First-principles data

1. GeO2/Ge(001), O atom (bonded to 2 Ge at 1.74 to 1.75 Å with an angle of 135°; 2.6 Å from the defect's centre; 2.8 Å into the amorphous GeO2 from the interface) at an O vacancy (charge 0; 2.6 Å into the amorphous GeO2 from the interface) in a stack: r2SCAN ΔSCF on HSE06 geometries (remark: atoms' shifts narrowly missed their lab check; one small model of the interface) O 1s core-electron binding energy shift (ΔCEBE), zeroed at the interior average of the amorphous GeO2 film without the defect -0.19 eV
2. 1.5% biaxially compressed SiO2/Si(001), O atom (bonded to 2 Si at 1.55 to 1.70 Å with an angle of 173°; 3.2 Å from the defect's centre; 5.7 Å into the amorphous SiO2 from the interface) at interstitial H (charge -1; 5.1 Å into the amorphous SiO2 from the interface) in a stack: PBEsol ΔSCF on HSE06 geometries (remark: atoms' shifts narrowly missed their lab check; one small model of the interface) O 1s core-electron binding energy shift (ΔCEBE), zeroed at the interior average of the amorphous SiO2 film without the defect -2.28 eV, O 1s core-level shift in the initial-state approximation, relative to the average for atoms inside the amorphous SiO2 in the absence of the defect -2.21 eV, final-state contribution to the O 1s core-level shift relative to the mean line inside defect-free amorphous SiO2 -0.07 eV
3. monoclinic ZrO2 (P21/c), Ga on Zr's site next to Ga on Zr's site, charge 0, atom: O with 1 O at 1.50 Å, 1 Ga at 1.91 Å and 1 Zr at 2.78 Å, 1.9 Å from the defect: PBEsol ΔSCF on r2SCAN geometries (remark: such values missed their lab check) oxygen 1s core-electron binding energy minus its value at the same site in the defect-free lattice 2.16 eV, O 1s core-level binding energy shift relative to the average over O sites in the perfect crystal 1.93 eV
4. amorphous Al2O3 film on amorphous InGaZn4O7, O atom (bonded to 2 Al at 1.77 to 1.79 Å and 1 In at 2.09 Å; bonded to the added In; 0.1 Å into the amorphous Al2O3 from the interface) at In on Al's site (charge 0; 0.9 Å into the amorphous Al2O3 from the interface) in a stack: r2SCAN ΔSCF on HSE06 geometries (remark: atoms' shifts narrowly missed their lab check; one small model of the interface) ΔEB(O 1s) relative to the same atom in the defect-free system -0.44 eV
5. monoclinic hafnium oxide, pair made of interstitial Cu and Lu replacing Hf, charge 0, atom: O with 1 Cu at 1.89 Å, 2 Hf at 2.06 to 2.16 Å and 1 Lu at 2.22 Å, 1.9 Å from the defect: HSE06 ΔSCF on r2SCAN geometries (remark: such values missed their lab check) oxygen 1s core-electron binding energy minus its value at the same site in the defect-free lattice 0.40 eV, O 1s core-level binding energy shift relative to the average over O sites in the perfect crystal 0.14 eV
6. ordered Hf0.5Zr0.5O2 (Pc), pair made of N replacing O and La replacing Hf, polar orthorhombic phase, Hf and Zr in alternate (001) planes, charge +2, on the O site with 2 Hf at 2.12 to 2.24 Å and 2 Zr at 2.15 to 2.26 Å, atom: O with 1 Hf at 2.08 Å, 2 Zr at 2.12 to 2.22 Å, 1 La at 2.48 Å and 1 N at 2.66 Å, 2.5 Å from the defect: PBEsol ΔSCF on r2SCAN geometries (remark: such values missed their lab check) oxygen 1s core-electron binding energy minus its value at the same site in the defect-free lattice 0.30 eV, O 1s core-level binding energy shift relative to the average over O sites in the perfect crystal 0.53 eV
7. amorphous In-Ga oxide (In:Ga = 1:5), O atom (neighbours Ga at 1.88 Å (which has 4 O), Ga at 1.90 Å (4 O), Ga at 1.93 Å (4 O); 3.81 Å from the defect) at an O vacancy (charge +2; the missing O was bonded to 3 Ga; nearest metals Ga at 1.7 Å, Ga at 2.1 Å, Ga at 2.2 Å, Ga at 2.5 Å and Ga at 3.3 Å): HSE06 ΔSCF on r2SCAN geometries (remark: not checked against measurements; a learned potential made the glass; without the cell's charged background, about 0.2 eV higher per unit of positive charge) O 1s XPS binding energy shift vs. the mean over O atoms in the defect-free film 0.83 eV
8. amorphous In-Ga-Zn-O (In:Ga:Zn = 1:4:1), O atom (neighbours Ga at 1.82 Å (which has 4 O), Zn at 1.93 Å (3 O), In at 2.11 Å (6 O)), undefected host, quenched structure no. 4: r2SCAN ΔSCF (remark: not checked against measurements; a learned potential made the glass) O 1s XPS binding energy shift vs. the mean over O atoms in the defect-free film -0.53 eV
9. lanthanum-doped HfO2/SiO2 on (001) silicon, O atom (bonded to 2 Si at 1.64 Å with an angle of 142°; 2.1 Å from the defect's centre; at the Si/SiO2 interface at the channel's lower face) at a Si dangling bond (backed by two Si and one O) with added Cl (charge 0; 0.4 Å into the amorphous SiO2 from the Si/SiO2 interface at the channel's lower face) in a stack: HSE06 ΔSCF (remark: atoms' shifts narrowly missed their lab check; one small model of the interface) O 1s core-electron binding energy (CEBE) minus its mean inside the amorphous SiO2 on the channel's top face without the defect -1.18 eV
10. amorphous HfO2 film on amorphous SiO2, O atom (bonded to 1 O at 1.44 Å and 2 Hf at 2.14 Å; 2.5 Å from the defect's centre; 1.0 Å into the amorphous HfO2 from the interface) at interstitial O (charge 0; 0.7 Å into the amorphous SiO2 from the interface) in a stack: r2SCAN ΔSCF on HSE06 geometries (remark: atoms' shifts narrowly missed their lab check; one small model of the interface; includes a wider rearrangement of the stack; atoms move off their sites) ΔEB(O 1s) relative to the same atom in the defect-free system 1.67 eV
11. TiN(111)/o-Hf0.5Zr0.5O2/TiN(111) capacitor with 5.6 excess O atoms/nm², O atom (bonded to 2 Hf at 2.05 to 2.30 Å and 2 Zr at 2.10 to 2.46 Å; 2.5 Å from the defect's centre; 4.1 Å into the orthorhombic Hf0.5Zr0.5O2 from the electrode's outer plane that the polarization points away from) at an O vacancy (4.0 Å into the orthorhombic Hf0.5Zr0.5O2 from the electrode's outer plane that the polarization points away from) in a stack: r2SCAN ΔSCF (remark: atoms' shifts narrowly missed their lab check; one small model of the interface; the oxide has a head-to-head domain wall; the shift's zero is unsure by a few tenths of an eV) ΔBE O 1s vs. the mean reference line at 3 to 5.5 Å from the metal in pristine o-Hf0.5Zr0.5O2 -0.35 eV
12. a-GaZnO (Ga:Zn = 1:2), O atom (neighbours Zn at 1.92 Å (which has 4 O), Zn at 1.93 Å (4 O), Zn at 2.02 Å (3 O), Zn at 2.06 Å (5 O); 3.53 Å from the defect) at an O vacancy (charge 0; the missing O was bonded to 1 Ga and 3 Zn; nearest metals Zn at 1.7 Å, Zn at 1.8 Å, Zn at 1.9 Å, Ga at 3.0 Å and Zn at 3.2 Å): HSE06 ΔSCF on r2SCAN geometries (remark: not checked against measurements; a learned potential made the glass; includes a lasting rearrangement of the glass) O 1s XPS binding energy shift vs. the mean over O atoms in the defect-free film -0.82 eV
13. amorphous Al2O3 film on amorphous SiO2, O atom (bonded to 1 H at 0.97 Å and 2 Si at 1.71 to 1.76 Å; bonded to the added H; 2.3 Å into the amorphous SiO2 from the interface) at interstitial H (charge +1; 3.3 Å into the amorphous SiO2 from the interface) in a stack: HSE06 ΔSCF (remark: atoms' shifts narrowly missed their lab check; one small model of the interface; includes this model's interface dipole) O 1s core-electron binding energy shift (ΔCEBE), zeroed at the interior average of the amorphous Al2O3 film without the defect 4.48 eV
14. amorphous HfO2 film on amorphous InGaZnO4, O atom (bonded to 2 Zn at 1.87 to 2.12 Å, 1 Ga at 1.90 Å and 1 In at 2.29 Å; 4.5 Å from the defect's centre; 1.4 Å into the amorphous InGaZnO4 from the interface) at an O vacancy (charge +2; 2.4 Å into the amorphous InGaZnO4 from the interface) in a stack: HSE06 ΔSCF (remark: atoms' shifts narrowly missed their lab check; one small model of the interface; includes a wider rearrangement of the stack; atoms move off their sites) O 1s core-electron binding energy shift (ΔCEBE), zeroed at the interior average of the amorphous InGaZnO4 film without the defect 0.19 eV
15. cubic yttrium oxide (Ia-3), pair made of Ge replacing Y and Al replacing Y, charge -1, on the Y site with 6 O at 2.25 to 2.33 Å and the Y site with 6 O at 2.28 Å, atom: O with 1 Al at 1.80 Å and 2 Y at 2.28 to 2.40 Å, 1.8 Å from the defect: HSE06 ΔSCF on r2SCAN geometries (remark: such values missed their lab check) ΔEB(O 1s) relative to the perfect crystal -0.79 eV
16. hydroxylated hexagonal La2O3(0001) (10.0 OH/nm²), O atom (bonded to Mo) of intact adsorbed MoO2Cl2, surface coverage 0.83 nm⁻²: HSE06 ΔSCF on r2SCAN+rVV10 geometries (remark: its lab check passed, but had no case like this; one of several forms of this termination; the surface is metastable, as it has a lower form; partly dissociated, with a bond stretched by over 18%; the substrate's O line converged slowly; a bond of the surface opens; a little less sure, as it converged slowly) ΔEB(O 1s) relative to the substrate line 2.36 eV